We ran HSE06 + transition-state theory with a kT/h prefactor on oxygen vacancy near the a-HfO2/a-In2O3 interface (6.5 Å into the amorphous In2O3 from interface 1, total charge 0, reaction: the O vacancy + H2 → 2 H on its cations) (remark: one path at one site in one model; an end point may not be fully relaxed; more than one step, with one saddle converged; the path dips below its end; not checked against measurements) and found that its decadic logarithm of the ZPVE-corrected rate constant of the reverse reaction in s⁻¹ at 125 °C is 4.1 and its decadic logarithm of the ZPVE-corrected rate constant of the reverse reaction in s⁻¹ at 400 °C is 8.0.

We ran rev-vdW-DF2 on CH3CHCH_ads → CH2CHCH_ads + H_ads on silicon-terminated TaSi2(10-12) and found that its stretched C-H bond length in the TS geometry (bond breaking) is 1.68 Å, its modulus of the imaginary harmonic frequency of the transition structure on a rigid slab is 775 cm⁻¹, its net adsorbate charge at the transition state from Bader analysis is -1.23 e and its change in forward activation energy on including zero-point energy is -0.17 eV.

When the gas-phase reaction WO2Br → WO2 + Br is calculated with a collision-limit estimate on ωB97M-V//PBE0-D3(BJ) with Lindemann falloff (remark: not checked against measurements; spin-contaminated), the decadic logarithm of the maximum rate coefficient in s⁻¹ at 300 °C in 100 Pa of N2 is -22.9.

We ran LAK on r²SCAN geometries on a Ga atom (bonded to 4 O; 2.42 Å from the defect) at interstitial H (charge +1; as a hydroxyl; nearest metals Ga at 2.4 Å, Zn at 2.5 Å, Zn at 2.7 Å, Zn at 2.7 Å and Zn at 3.2 Å) in underdense amorphous InGaZnO4 of density 4.75 g/cm³ (remark: such values missed their lab check; a learned potential made the glass; the sign means little, as η is near 1) and found that its ⁷¹Ga quadrupolar coupling constant C_Q is -18.0 MHz.

When aqueous C7H6N2 (singlet, protonated at ring N; ligand, in any protonation state: benzimidazole) is calculated with B3LYP-D4/C-PCM with 12 explicit outer waters, the average number of H-bonds donated to outer-shell waters is 1 and the average number of hydrogen bonds accepted from outer-sphere water molecules is 1.7.

We ran r²SCAN+rVV10 on the reaction Hf(NEtMe)4 → HfC12H32N4(H)* (in which the surface's O-H bond parts, with what it took from the surface in brackets; Hf(NEtMe)4 = tetrakis(ethylmethylamido)hafnium) at a full inhibitor layer of (dimethylamino)trimethylsilane (bound by SiMe3(NMe2) + H* → SiC3H9* + C2H7N; 2.5 per nm²), less one molecule per cell, on OH-terminated amorphous HfO2 (6.7 OH nm⁻²) (A = 1.19 nm² per cell) (remark: not checked against measurements; one patch of a glass that a learned potential made) and found that its ETS relative to the separated reactants is -0.47 eV and its transition-state destabilization by the inhibitor (positive if raised), inhibited minus uninhibited surface at their respective best sites is 1.14 eV.

We ran PBEsol + Landauer transport on the Mg-doped Σ13 (320)[001] symmetric tilt GB in fcc Cu (sitting substitutionally on Cu positions, solute excess counted as 4.34 solute atoms per nm²) (remark: the same calculation in r2SCAN missed its lab check on pure metals' clean boundaries; may not be converged) and found that its additional specific resistance due to the solute is 0.045 fΩ m², its specific resistance is 0.161 fΩ m², its average electron reflection coefficient is 15.8 % and its ballistic Landauer conductance per unit area is 0.9832 ×10¹⁵ S/m².

We ran HSE06 on Au2 Ga1 Mg1 (No. 194) (at the r2SCAN equilibrium geometry) and found that its resistivity–mean free path product for transport along a, constant-λ approximation is 11.4 ×10⁻¹⁶ Ω m², its (ρ₀λ)_c, constant mean free path is 25.6 ×10⁻¹⁶ Ω m² and its ratio λ/⟨σ⟩ of mean free path to direction-averaged conductivity (constant λ) is 14.0 ×10⁻¹⁶ Ω m².

When a surface Ir atom (bonded to H and 9 Ir; 0.1 Å above the adsorbate-free surface's top heavy atom) beside reacted HCl (split into Cl (on Ir) and H (on Ir)) on adsorbate-free Ir (111) facet (coverage 0.98 × 10¹⁴ cm⁻²) is calculated with RPBE ΔSCF on r²SCAN+rVV10 geometries (remark: other products may be lower), the Ir 4f7/2 XPS peak position on a Fermi-referenced binding-energy scale calibrated with one measured line is 60.56 eV and the EB(Ir 4f7/2) − EB(substrate Ir 4f7/2) is -0.25 eV.

When an ordered monolayer of the phosphonic acid C6H2F5O3P (R-PO(OH)2 → RPO3H* + H*, R = pentafluorophenyl, H* on a surface anion) on clean Cu2O(111) surface is calculated with BEEF-vdW on rev-vdW-DF2 geometries (remark: this kind of calculation missed its lab check; a non-stoichiometric surface may be more stable; at one density or more, includes a rearrangement of the surface; at one density or more, a proton has passed between the heads, so the equation gives their average form), the preferred areal density based on per-molecule energy (2.15 versus 3.23) is 3.23 molecules/nm².

When one H2 molecule in vitreous Ta2O5 (energetically preferred site in one glass model, centered 3.15 Å from the nearest atom of the unperturbed network, closest approach H–O at 2.85 Å) is calculated with r²SCAN+rVV10 (remark: not checked against measurements; a learned potential made the glass), the incorporation energy E_inc (free-gas reference, negative means bound) is -0.17 eV and the E_sol(with ZPE) − E_sol(without ZPE) is 0.04 eV.

We ran rev-vdW-DF2 on r²SCAN+rVV10 geometries on Hf single atom on defective free-standing 1H-MoSe2 monolayer with a four-atom vacancy (1 Mo + 3 neighbouring Se) cut from the upper side (remark: the same calculation in r2SCAN+rVV10 missed its lab check) and found that its E_sheet + E_free atom − E_sheet+atom at the most stable site is 8.00 eV and its ΔE at the most stable site, relative to an adatom on the defect-free sheet is -5.90 eV.